Calculated properties

formula; system; method; remark; result
CoH(PF3)4 on the Co-precovered (20.5 atoms nm⁻²), Co/Si-terminated CoSi(100) surface; 1.56 nm² cell; rev-vdW-DF2; it may split as it lands; "Bader net charge Q_ads -0.70 e; change in work function due to adsorption 0.14 eV; highest unscaled harmonic adsorbate frequency ω_max 1278 1/cm"
SiF3_ad on the Si-terminated (112) facet of tetragonal WSi2 in the presence of 14.5 preadsorbed silicon atoms per nm²; 1.24 nm² cell; rev-vdW-DF2; "an adsorbed state may be short-lived; the search may have missed a lower arrangement of the layer"; "Bader net charge Q_ads -0.31 e; change in work function due to adsorption 0.32 eV; highest unscaled harmonic adsorbate frequency ω_max 891 1/cm"
CH3O adsorbed on Mo(110) precovered with 6.2 I per nm²; 1.12 nm² cell; rev-vdW-DF2; -; "Bader net charge Q_ads -0.62 e; change in work function due to adsorption -0.19 eV; highest unscaled harmonic adsorbate frequency ω_max 3014 1/cm"
HCHO on Cp-precovered Ir(111) (1.9 Cp/nm²); 1.61 nm² cell; rev-vdW-DF2; the layer has a lower arrangement that the search missed; "Bader net charge Q_ads -0.52 e; change in work function due to adsorption 0.00 eV; highest unscaled harmonic adsorbate frequency ω_max 2970 1/cm"
COS on clean monoclinic ZrO2(-111); coverage 0.75 per nm², intact; r²SCAN+rVV10; -; "sum of the net atomic Bader charges over the adsorbate -0.13 e; adsorption-induced vacuum level shift 0.44 eV"
OOH adsorbed on Rh(111) with an O precoverage of 11.9 nm⁻²; 1.01 nm² cell; rev-vdW-DF2; "the layer rearranges into a higher form than its reference, and a lower one may exist; an adsorbed state may be short-lived"; "Bader net charge Q_ads -0.34 e; change in work function due to adsorption -0.69 eV; highest unscaled harmonic adsorbate frequency ω_max 3565 1/cm"
atomic I adsorbed on Si-terminated IrSi(011) (axes b < a < c) precovered with 8.3 I per nm²; 1.57 nm² cell; rev-vdW-DF2; the layer rearranges into a higher form than its reference, and a lower one may exist; "Bader net charge Q_ads -0.35 e; change in work function due to adsorption -0.05 eV; highest unscaled harmonic adsorbate frequency ω_max 94 1/cm"
cyclo-CH2CH2CHCHCH_ads at the Al/Ru-terminated RuAl(110) surface; -; rev-vdW-DF2; -; "Bader net charge Q_ads -0.39 e; work function change upon adsorption at one adsorbate per 1.01 nm² -0.69 eV; highest unscaled harmonic adsorbate frequency ω_max 3062 1/cm"
atomic Nb on Si-terminated NbSi2(10-12) with 9.8 Si per nm² preadsorbed; 1.53 nm² cell; rev-vdW-DF2; the surface itself rearranges; "Bader net charge Q_ads 0.79 e; change in work function due to adsorption -0.06 eV; highest unscaled harmonic adsorbate frequency ω_max 196 1/cm"
CoCp2 adsorbed on hydroxylated bixbyite In2O3(111), with 3.4 bridging OH per nm²; coverage 0.56 per nm², intact; r²SCAN+rVV10; the gap nearly closes, so it's sensitive to the cell and method; "sum of the net atomic Bader charges over the adsorbate 0.43 e; adsorption-induced vacuum level shift -0.92 eV; size of the Hirshfeld-partitioned spin moment on the adsorbed species 0.51 μB"
AlI3 adsorbed on Al-terminated γ-TiAl(110) precovered with 7.3 Br per nm²; 1.37 nm² cell; rev-vdW-DF2; "the surface itself rearranges; an adsorbed state may be short-lived; it may split as it lands; the layer has a lower arrangement that the search missed; may include a further rebuilding of the surface"; "Bader net charge Q_ads 0.07 e; change in work function due to adsorption 0.13 eV; highest unscaled harmonic adsorbate frequency ω_max 386 1/cm"
atomic Cl adsorbed on Al/Ni-terminated NiAl(110) precovered with 7.5 Cl per nm²; 0.94 nm² cell; rev-vdW-DF2; -; "Bader net charge Q_ads -0.72 e; change in work function due to adsorption 0.00 eV; highest unscaled harmonic adsorbate frequency ω_max 219 1/cm"
SiH2Cl* on Si-terminated TaSi2(10-12) precovered by CH3* at 7.9 nm⁻²; 1.53 nm² cell; rev-vdW-DF2; "the surface itself rearranges; the layer has a lower arrangement that the search missed"; "Bader net charge Q_ads -0.87 e; change in work function due to adsorption 0.15 eV; highest unscaled harmonic adsorbate frequency ω_max 1763 1/cm"